Calculated properties

We ran PET-OMat-S (machine-learned potential) on the neutral point defect Se_Mo in Chevrel-phase EuMo6Se8 (30-atom cell, from the pure elements) and found that its formation enthalpy is 2.29 eV. When the neutral point defect Bi_Sb in rhombohedral Bi2S3Sb2 in R-3m, #166 (28-atom cell, from the pure elements) is calculated with HSE06+D3(BJ) (remark: doubtful: it includes the strain energy of another functional's geometry), the formation enthalpy is -0.06 eV. When the neutral point defect V_P (site 4 of 5) in rhombohedral In7P5Sb2 in R3m, #160 (42-atom cell, from the pure elements) is calculated with N12 (remark: doubtful: it includes the strain energy of another functional's geometry), the formation enthalpy is 2.45 eV. We ran vdW-DF3-opt2 on a neutral Al vacancy in ScAuAl in P-62c (36-atom cell, from the pure elements) (remark: doubtful: it includes the strain energy of another functional's geometry) and found that its formation enthalpy is 2.05 eV. When the neutral point defect Ca_Sr (site 3 of 5) in tetragonal CaMgSr14 in P4/mmm, #123 (32-atom cell, from the pure elements) is calculated with PBEsol, the formation enthalpy is 0.02 eV. When a neutral Y vacancy in Y2TiPd9 in P4/mmm (24-atom cell, from the pure elements) is calculated with r2SCAN+D3(BJ)-ATM, the formation enthalpy is 5.48 eV. We ran r²SCAN on the neutral point defect Ag_i in triclinic N6Zn in P1, #1 (28-atom cell, Zn-rich) and found that its formation enthalpy is 2.83 eV. When the neutral point defect V_Al (site 1 of 7) in rhombohedral Al7As4P3 in R3m, #160 (56-atom cell, from the pure elements) is calculated with r²SCAN (remark: doubtful), the formation enthalpy is 4.46 eV. When a neutral Pd vacancy (site 1 of 5) in Pd12In3Sb in P4/mmm (32-atom cell, from the pure elements) is calculated with r²SCAN, the formation enthalpy is 1.24 eV. When the neutral point defect H_i in rhombohedral Hf4O in R-3, #148 (30-atom cell, O-rich) is calculated with SevenNet-0 (machine-learned potential), the formation enthalpy is -0.54 eV. When the neutral point defect V_As in orthorhombic AlAs2Ga3Sb2 in Cmm2, #35 (32-atom cell, from the pure elements) is calculated with r2SCAN+D3(BJ)-ATM, the formation enthalpy is 3.61 eV. When the neutral point defect V_Zr (site 1 of 2) in tetragonal N5Ti2Zr3 in I4/mmm, #139 (50-atom cell, from the pure elements) is calculated with PET-OMat-S (machine-learned potential), the formation enthalpy is 3.15 eV. We ran r²SCAN on the neutral point defect Vac_V in trigonal C6NbTa4V in P-3m1, #164 (48-atom cell, from the pure elements) (remark: doubtful) and found that its formation enthalpy is 4.37 eV. We ran r2SCAN+SOC on a neutral Zn-on-Te antisite (site 3 of 3) in Zn4STe3 in R3m (32-atom cell, from the pure elements) (remark: doubtful: it includes the strain energy of another functional's geometry) and found that its formation enthalpy is 3.72 eV. When the neutral point defect V_S (next to 1 Ag, 1 Y and 2 Zr) in orthorhombic AgS4YZr in Imma, #74 (28-atom cell, from the pure elements) is calculated with rMS-RPBEl (remark: doubtful: it includes the strain energy of another functional's geometry), the formation enthalpy is 2.85 eV. When the neutral point defect Rh_W in hexagonal Rh5W in P-62m, #189 (36-atom cell, Rh-rich) is calculated with r²SCAN, the formation enthalpy is 0.06 eV.